Formula; Symmetry; Theory; Enthalpy of formation [eV/atom]
C4H6N3NaO6; P21/c; r²SCAN+rVV10; -0.82
AuCr4Se8; F-43m; DFT (r2SCAN); -0.62
Ba2TaO5; Pnma; DFT (r2SCAN); -2.98
Hf5Sn3; P63/mcm; DFT (r2SCAN); -0.43
Y3Ir2Ge3; Cmcm; DFT (r2SCAN); -1.02
Ti4Rh3Pd2; C2/m; DFT (r2SCAN); -0.66
SmCo9Si2; I41/amd; DFT (r2SCAN); -0.21
RbMnSbTe3; P21/m; r²SCAN+rVV10; -0.62
BaPbCu2F8; I422; r²SCAN+U; -2.63
LaNiAl4; Cmcm; DFT (r2SCAN); -0.55
Cs3NaPu2Cl9; P-3m1; r²SCAN+U; -2.35
C30H28O4S4; P-1; r²SCAN+rVV10; -0.10